formula; case; method; remark; result
amorphous Al2O3 surface with OH at an areal density of 7.2 nm⁻²; "surface Al atom (bonded to 6 O; 2.0 Å below the adsorbate-free surface's top heavy atom) beside reacted HCl (split into Cl (on Al) and H (on O)), coverage 0.90 per nm²"; r2SCAN on r2SCAN+rVV10 geometries; "one small patch, and a learned potential made the glass; the surface is metastable, as it has a lower form; other products may be lower"; "ground-state Bader charge of Al 2.52 e; Al Bader charge (core-hole state, incl. hole charge) 2.98 e"
aluminium nitride; N_i–B_Al, charge -1, atom: Al with 5 N at 1.85 to 2.16 Å, 2.2 Å from the defect; r2SCAN; -; "ground-state Bader charge of Al 2.41 e; defect-induced change in the Bader charge on aluminum 0.01 e"